DFT results

compound & system & functional & remark & result \\
\hline
bare anatase TiO2(101) & ordered monolayer of the thiol C2H6S (R-SH → RS* + H*, R = ethyl, H* on a surface anion), 5.17 molecules per nm², 2 per cell & BEEF-vdW on rev-vdW-DF2 geometries & this kind of calculation missed its lab check; such changes were mostly too negative; protons moved, so the layer isn't quite the equation's product & coating-induced work function change Δφ from the vacuum level shift under flat-band conditions -1.32 eV \\
amorphous InGaZnO4 & O atom (bonded to 2 In, 1 Ga and 1 Zn at 1.86 to 2.40 Å), defect-free, quenched sample 5 & r2SCAN with semicore states & such values missed their lab check; a learned potential made the glass; the sign means little, as η is near 1 & ¹⁷O C_Q -1.87 MHz \\
the aqueous cleavage of the Si-N bond of Si(NH2)3-NHCH3 (a cluster model of SiCN) by acid hydrolysis with H3O⁺ & 3 further explicit waters, etchant at 1 mol/L, associative path & LC-ωPBE-D3(BJ)/SMD//B3LYP-D4 & this method missed its lab check; probably overstates the barrier, as another protonated group would leave first; ωB97M-V's Si-N barriers are far below those from measured etch rates & largest free energy barrier at 25 °C measured from the reactants or any preceding minimum 45.6 kJ mol⁻¹; log10 of the reaction rate per bond in 1/s from the Eyring equation at 25 °C with 1 M etchant 4.8 \\
missing O atom with 2 F atoms added, near the boundary of amorphous Al2O3 on amorphous InGaZnO4 & d_int = 0.4 Å (in a-Al2O3, from interface #2) & r2SCAN & one site in one model; includes a wider rearrangement of the stack; an unsure charge correction; a lower structure may be missing; not checked against measurements & passivation energy with respect to molecular F2 for E_F at midgap of amorphous InGaZnO4 (exothermic < 0) -6.33 eV; passivation energy, 2 HF in and H2 out, exothermic < 0, Fermi level at amorphous InGaZnO4 mid-gap -0.69 eV \\